Simulation summary

When Ni_Al in Ru2Al3 in I4/mmm, tetragonal (the 2a Al site) is calculated with DFT-r2SCAN (remark: not checked against measurements), the defect formation energy relative to the lowest-energy Ni site at the Ru-rich limit where a native defect becomes spontaneous is 0.30 eV, the defect formation energy relative to the lowest-energy Ni site at the Al-rich limit where a native defect becomes spontaneous is 3.09 eV and the formation energy above that of the most favorable Ni site, for chemical potentials at the middle of their allowed range is 1.32 eV.

When V_O–Si_La in A-type lanthana (in its lowest form at each charge) is calculated with DD-r2SCAN (remark: not checked against measurements), the (3+/2+) level relative to the valence band maximum is 4.09 eV, the dε(+3/+2)/dP, referenced to the VBM is -5 meV/GPa and the shift per unit pressure of the (+3/+2) trap depth measured from the conduction band edge, E_C − E_T is 8 meV/GPa.

When V migration by the interstitial mechanism in alpha-quartz SiO2 in P3221 (path: the lowest for long-range travel along one line, charge +2) is calculated with DFT-PBEsol (remark: the supercell may bias an open shell's anisotropy; not checked against measurements), the lowest principal value of the elastic dipole difference, saddle point minus orientation-averaged ground state (positive = expansive) is -2.5 eV, the intermediate principal value of the saddle-point elastic dipole tensor relative to the orientation-averaged ground state (positive = expansive) is 1.4 eV and the ΔP_max, largest principal elastic dipole of the transition state after subtracting the orientation-averaged ground-state dipole (positive for dilatation of the crystal) is 2.7 eV.

We ran optB86b-vdW on r2SCAN geometries on Mo on Zr's site in ZrB2 in P6/mmm (rich limits set by the pure elements or spontaneous vacancies, ignoring other compounds) (remark: not checked against measurements; may not be converged with the cell's size) and found that its heat of solution of bulk molybdenum at the Zr-rich limit is 2.42 eV and its heat of solution of bulk molybdenum at the B-rich limit is -0.73 eV.

When an O atom (neighbours Ga at 1.82 Å (which has 4 O), Ga at 1.90 Å (3 O), In at 2.14 Å (4 O); 2.92 Å from the defect) at an O vacancy (charge +1; the missing O was bonded to 3 Ga; nearest metals Ga at 1.9 Å, Ga at 2.1 Å, Ga at 2.3 Å, Ga at 3.3 Å and In at 3.4 Å) in amorphous In-Ga oxide (In:Ga = 1:1) is calculated with LAK on r2SCAN geometries (remark: not checked against measurements; a learned potential made the glass; the structure isn't a minimum in HSE06; it may ionize in a larger cell; this form is never the stable one in HSE06), the ¹⁷O a_iso is -70.1 MHz, the smallest-magnitude ¹⁷O A-tensor principal component is -61.9 MHz, the principal ¹⁷O hyperfine coupling constant of intermediate magnitude is -62.0 MHz and the principal value of A(¹⁷O) with the largest magnitude is -86.4 MHz.

When the gas-phase ligand exchange Cu(dmap)2 + Si2H6 → CuH(dmap) + CH3N(CH3)CH2CH(CH3)OSiH2SiH3 (dmap: 1-dimethylamino-2-propoxide) is calculated with transition-state theory with Eckart tunneling on ωB97M-V//ωB97X-D3(BJ) (remark: not checked against measurements), the base-10 logarithm of the high-pressure-limit probability of reaction per collision at 100 °C is -8.4, the base-10 logarithm of the high-pressure-limit probability of reaction per collision at 200 °C is -7.9, the base-10 logarithm of the high-pressure-limit probability of reaction per collision at 300 °C is -7.5 and the base-10 logarithm of the high-pressure-limit probability of reaction per collision at 400 °C is -7.2.

When a Hf atom (bonded to 7 O at 2.07 to 2.38 Å and 1 N at 2.61 Å; 2.7 Å into the amorphous HfO2 from the electrode's outer plane) in a stack of a-HfO2 between two TiN(001) contacts is calculated with PBEsol ΔSCF on r2SCAN geometries (remark: atoms' shifts narrowly missed their lab check; one small model of the interface; the stack has a lower, rebuilt form; a final state screened by an electron from the metal, up to 1 eV under the poorly screened one; the oxide's binding energies are probably too high), the Fermi-referenced Hf 4f binding energy of the solid minus the vacuum-referenced value for HfF4 gas is -8.10 eV.

When the elementary step CH3CCH* + O* → CH2CCH* + OH* on W(110) is calculated with harmonic transition-state theory on RPBE//rev-vdW-DF2, the log10(k_f/s⁻¹) at 200 °C, per site at unit coverages is -5.5, the log10(k_f/s⁻¹) at 300 °C, per site at unit coverages is -2.4, the log10(k_f/s⁻¹) at 400 °C, per site at unit coverages is -0.1 and the log10(k_rev/s⁻¹) at 300 °C, per site at unit coverages is 10.4.

We ran RPBE//r2SCAN+rVV10 on the reaction SiHCl2* → SiCl2* + H* (decomposition of an adsorbed fragment; the group's H moves to a surface Si atom that is three or more bonds from its site, and its Si atom bonds to a surface Si atom that is two bonds from its site) at the two atoms of one dimer (Si-SiHCl2 and Si-H) on otherwise uncovered silicon (001) surface with 2×1 periodicity (2.36 nm² cell) (remark: r2SCAN+rVV10 missed its lab check on barriers; a lower path may exist) and found that its activation barrier relative to the start of the reaction pathway is 1.48 eV, its barrier for the reverse reaction is 2.34 eV and its E_a,overall (largest energy increase from any state to a later one) is 1.62 eV.

When the gas-phase dissociative ionization e⁻ + Ta(NtBu)H2 → Ta(NtBu)H + H⁺ + 2 e⁻ is calculated with PBE0-D3(BJ)//ωB97X-D3(BJ) (remark: not checked against measurements; a ground state's spin is unsure; lacks the spin-orbit correction), the thermochemical threshold at 0 K is 16.91 eV.

When O on As's site in free-standing monolayer arsenene (buckled honeycomb) is calculated with DFT-HSE06 (remark: a charge is only barely stable), the favored charge state with the Fermi energy at the gap centre is 0.00 e, the most positive thermodynamically stable charge is 1 e and the q_min (stable charge states) is -1 e.

We ran DFT-r2SCAN on an In atom (bonded to 6 O; 2.67 Å from the defect) at interstitial H (charge -1; as a hydroxyl; nearest metals Ga at 2.6 Å, In at 2.6 Å, Ga at 2.6 Å, In at 2.7 Å and Ga at 3.1 Å) in amorphous oxide with a metal composition of In:Ga:Zn = 2:2:1 (remark: such values missed their lab check, which had only other elements; a learned potential made the glass; it may ionize in a larger cell; metals trap two of the electrons, and in HSE06 such forms are almost never as stable as charge +1) and found that its ¹¹⁵In nuclear quadrupole coupling constant (C_Q) is -152 MHz and its quadrupolar asymmetry parameter η_Q is 0.87.

When an O atom (bonded to 4 In; 3.57 Å from the defect) at interstitial H (charge -1; as a hydroxyl; nearest metals In at 2.6 Å, In at 2.7 Å, In at 2.8 Å, In at 2.9 Å and In at 3.0 Å) in a-In2O3 is calculated with LAK on r2SCAN geometries (remark: such values missed their lab check; a learned potential made the glass; metals trap two of the electrons, and in HSE06 such forms are almost never as stable as charge +1; includes a lasting rearrangement of the glass), the nuclear quadrupole coupling constant C_Q of ¹⁷O is 3.98 MHz.

When an O atom (bonded to 2 In and 2 Ga at 1.89 to 2.63 Å) in amorphous InGaZnO4 of low density (5.24 g/cm³) (defect-free, quenched sample 4) is calculated with LAK on r2SCAN geometries (remark: such values missed their lab check; a learned potential made the glass), the nuclear quadrupole coupling constant C_Q of ¹⁷O is 2.35 MHz.

We ran DFT-r2SCAN on the interstitial-type Frank partial dislocation in gallium phosphide in F-43m, cubic (Burgers vector 1/3⟨111⟩, line along ⟨110⟩, fault plane (111), lowest core structure found, dipole array with cores 19 Å apart) (remark: not checked against measurements; the cell has little or no gap, so it may not be converged) and found that its d_min(Ga-P) at the P core is 2.27 Å, its longest Ga–P bond length in the P dislocation core is 2.61 Å, its length of the shortest phosphorus-phosphorus bond at the P core is 2.20 Å and its max. P-P bond length, P core is 2.26 Å.

We ran ωB97M-V/SMD//B3LYP-D4 with 12 explicit outer waters on [Zn(H2O)6]²⁺ + C2H4N4 ⇌ [Zn(C2H4N4)(H2O)5]²⁺ + H2O in water (ligand, in any protonation state: 3-amino-1,2,4-triazole) (remark: this method missed its lab check; the method's mean absolute error on like measurements is 1.8 log units) and found that its log10 of the stability constant at 25 °C is 4.3 and its standard molar Gibbs energy of reaction at 25 °C is -24.4 kJ mol⁻¹.

When a Cl atom (bonded to 3 Co of the surface) of reacted SiMe3Cl (split into C2H6Si (on Co), CH3 (on Co) and Cl (on Co)) on pristine Co(0001) (coverage 1.19 per nm²) is calculated with r2SCAN on r2SCAN+rVV10 geometries (remark: other products may be lower), the Cl Bader charge (ground state) is -0.57 e, the final-state Bader charge of Cl, including the core-hole charge is -0.06 e and the Bader electrons gained by the adsorbate upon core-hole creation (overestimates the charge transfer) is 0.58.

When the reaction Si-H + HF → Si-F + H2 of one molecule with one Si-H bond in hydrogenated amorphous silicon, with 10% H (modelled as H12Si108) (at one 1.49 Å bond picked as typical, with the attacked Si bonded to 2 H and 2 Si, and the leaving H to 1 Si) is calculated with r2SCAN on r2SCAN+rVV10 geometries (remark: not checked against measurements; a learned potential made the glass; some cells of the glass have a lower form), the energy of the molecular precursor state relative to the gas-phase molecule plus the empty glass is 0.42 eV.

When the P21/c monoclinic phase of ZrO2 with Y dopants on 12.5% of cation sites and Nb co-dopants on 12.5% (stress-free, one quasi-random Zr24Y4Nb4O64 cell) is calculated with DFT-HSE06 (remark: not checked against measurements), the shortest edge length of the pseudo-cubic unit cell is 5.162 Å, the b_pc (a_pc ≤ b_pc ≤ c_pc) is 5.205 Å and the longest pseudocubic lattice parameter is 5.346 Å.

When a pair of neutral Ni and Nb atoms in vacuum (lowest electronic state found, spin-unrestricted) is calculated with scalar-relativistic LDA (remark: unlike r2SCAN's), the net unpaired electron count at an internuclear distance of 0.6 Å is 3.

When N_O in β-gallium(III) oxide in C2/m, monoclinic (on the O site with 3 Ga neighbours at a mean 1.91 Å, net spin 1 μB at charge +4 and 0 μB at charge +3) is calculated with DFT-r2SCAN (remark: it has rearranged away from the named sites; the same atoms are lower as another defect; one charge is never the lowest (negative U); the spin is unsure; from an extrapolated curve; such values missed their lab check), the relaxation energy in charge state +4, from the equilibrium geometry of charge state +3 is 1.49 eV and the mean number of phonons emitted (Huang–Rhys factor) on relaxing in charge state +4 from the charge +3 geometry is 41.

When the reaction CHCHCHCCHCHC* + O* → CCHCHCCHCHC* + OH* on Rh(211) is calculated with harmonic transition-state theory on r2SCAN+rVV10//rev-vdW-DF2 (remark: the same calculation in rev-vdW-DF2 missed its lab check on barriers; the slab's lower magnetic state isn't used), the log10(k_f/s⁻¹) at 200 °C, per site at unit coverages is -1.9, the log10(k_f/s⁻¹) at 300 °C, per site at unit coverages is 0.7, the log10(k_f/s⁻¹) at 400 °C, per site at unit coverages is 2.5 and the log10(k_rev/s⁻¹) at 300 °C, per site at unit coverages is -5.5.

We ran transition-state theory on PBE0-D3(BJ) on the gas-phase reaction Ca(iPr-amd)2 + H2O → Ca(OH)(iPr-amd) + HiPr-amd (iPr-amd: N,N'-diisopropylacetamidinato) (remark: not checked against measurements; the saddle lies below the separated products; the reactants first form a complex; the barrier from the reactants' complex may be much higher) and found that its common logarithm of the pseudo-unimolecular rate constant in s⁻¹ at 200 °C with the co-reactant at 100 Pa is 4.8, its common logarithm of the pseudo-unimolecular rate constant in s⁻¹ at 300 °C with the co-reactant at 100 Pa is 5.6 and its common logarithm of the pseudo-unimolecular rate constant in s⁻¹ at 400 °C with the co-reactant at 100 Pa is 6.2.

We ran RPBE//r2SCAN+rVV10 on the etch step (*N)2(*NH)Si(OH) + HCl(g) → (*N)(*NH)SiCl(OH) + *NH (HCl breaking the Si-N back bond (to *N)) on (0001)-oriented β-Si3N4 covered by OH and NH species at respective areal densities of 6.0 and 6.0 per nm² (1.50 nm² cell) (remark: r2SCAN+rVV10 missed its lab check on barriers; the surface is metastable, as it has a lower form) and found that its activation barrier relative to the adsorbed reactants is 3.66 eV, its transition-state energy relative to the separated reactants is 3.65 eV and its ΔE‡_rev (from an intermediate) is 2.98 eV.

We ran rev-vdW-DF2//r2SCAN+rVV10 on the reaction SiMe2(C2H4CF3)(NMe2) → SiMe2(C2H4CF3)* + NMe2* (SiMe2(C2H4CF3)(NMe2) = (dimethylamino)dimethyl(3,3,3-trifluoropropyl)silane) on a-Al2O3 with an OH site density of 7.2 sites/nm² (1.11 nm² cell) (remark: not checked against measurements; one patch of a glass that a learned potential made; other bonds change too; the slab has a lower form) and found that its reaction energy to the adsorbed products, relative to the separated reactants is 0.21 eV.

When the reaction N(surface) + 3 HCl(g) → 3 Cl(surface) + NH3(g) on initially bare TiN(111), ending in Ti, after replacing 1.1 N per nm² by 3 Cl each (0.93 nm² cell) is calculated with r2SCAN+rVV10 (remark: not checked against measurements; its electronic state is in doubt), the mean differential reaction energy over the range from zero to this coverage is -6.33 eV.

When Cd_Hf in m-hafnia (net spin 0 μB at charge 0 and 1 μB at charge -1) is calculated with DFT-r2SCAN (remark: one charge is never the lowest (negative U); the host also self-traps holes; such energies were too low in their lab check), the vertical valence-band-to-defect transition energy, initial charge 0 is 4.44 eV.

When the gas-phase ion-pair formation e⁻ + AsMe2(NHMe) → AsMe2⁻ + NHMe⁺ (rearranged) + e⁻ is calculated with ωB97M-V//ωB97X-D3(BJ) (remark: not checked against measurements), the thermochemical threshold at 0 K is 7.96 eV.

When SiF2* → SiF* + F* on Mo(110) precovered with 10.7 O/nm² (1.12 nm² cell) is calculated with harmonic transition-state theory on optB88-vdW//rev-vdW-DF2 (remark: the same calculation in rev-vdW-DF2 missed its lab check on clean surfaces' barriers; the layer has a lower arrangement that the search missed; the layer rearranges into a higher form than its reference, and a lower one may exist; any barrier to entering the layer is left out), the decadic logarithm of the reactive sticking coefficient at 300 °C in the absence of blocking by the layer is 0.0.

We ran DFT-r2SCAN on hafnium at a substitutional copper site at the extrinsic stacking fault on the (111) plane in copper in Fm-3m, cubic (remark: not checked against measurements) and found that its ΔE_seg (site adjacent to the fault plane, nearest position, negative = segregation favored) is -0.060 eV.

When hexafluorobutadiene adsorbed on hydroxylated anatase TiO2(001), with 4.7 terminal OH per nm² (coverage 0.78 per nm², intact) is calculated with r2SCAN+rVV10 (remark: the real surface's reconstruction is left out), the q_ads (Bader, net) is -0.02 e and the vacuum level shift upon adsorption is -0.21 eV.

We ran r2SCAN+rVV10//rev-vdW-DF2 on an adlayer of Cp on Si-terminated MnP-type RhSi(011) (axes b < a < c) (1.58 nm² cell) (remark: not checked against measurements) and found that its average formation energy per adsorbed species at 5.1 per square nanometre, relative to CH4 and H2 in the gas phase is 6.21 eV.